Computed values

Calculations on β-Si3N4(10-10) (bare starting surface) after loss of 4.5 N/nm² and uptake of 3 Br per N lost (lateral cell area of 1.32 nm²) with r2SCAN+rVV10 (remark: a rebuilt layer, which a real surface needn't reach; from a provisional projection) yield a bond-averaged Br-Si ICOHP for added Br atoms with Si coordination number 1 of -6.89 eV and an ICOBI bond index of the Br–Si bonds, averaged over added Br with Si coordination number 1 of 0.91.